| Formula | Symmetry | Functional | net magnetic moment μ [μB/atom] |
|---|---|---|---|
| NbMnAl | Imma | DFT-r2SCAN | 0.00 |
| YMnAl3 | Pnma | DFT-r2SCAN | 0.60 |
| monoclinic ScHfFe2Al4 | Pm | DFT-r2SCAN | 0.00 |
| orthorhombic V17Mn3Si12 | Amm2 | DFT-r2SCAN | 0.15 |
| tetragonal TiV5Sn2 | P-4m2 | DFT-r2SCAN | 0.11 |
| HfCrAl5 | P4/mmm | DFT-r2SCAN | 0.39 |
| tetragonal V2Pd9Au | P4/mmm | DFT-r2SCAN | 0.00 |
| orthorhombic KEuF4 | Pnma | DFT-r2SCAN | 1.00 |
| rhombohedral SrFe2O(BO3)2 | R32 | r²SCAN+U | 0.00 |
| monoclinic GdAg3Br6 | C2 | r²SCAN+rVV10 | 0.70 |
| Ca5La | P-62m | DFT-r2SCAN | 0.00 |
| orthorhombic La3Fe3Ga | Cmcm | DFT-r2SCAN | 0.00 |
| cubic Ti6GaSb | Pm-3 | DFT-r2SCAN | 0.00 |
| Ti6NiCu | I4/mmm | DFT-r2SCAN | 0.00 |
| hexagonal TaMnSi | P-62m | DFT-r2SCAN | 0.00 |
| monoclinic AgNiBr4 | P2/m | r²SCAN+U+rVV10 | 0.50 |
| rhombohedral ordered Cr2Se1.5S1.5 | R3 | DFT-r2SCAN | 0.00 |
| monoclinic Pu2Si2O7 | C2/m | r²SCAN+U | 0.00 |
| Y3FeZn | C2/m | DFT-r2SCAN | 0.13 |
| cubic Ti6Ni7Zn16 | Fm-3m | DFT-r2SCAN | 0.22 |
| La6TcBr10 | P-1 | r²SCAN+rVV10 | 0.00 |
| monoclinic Sc2Fe2GeSiC | Cm | DFT-r2SCAN | 0.00 |
| tetragonal Mn2AsO6 | P4_2/mnm | r²SCAN+U | 0.78 |
| LaCrO4 | I41/amd | r²SCAN+U | 0.00 |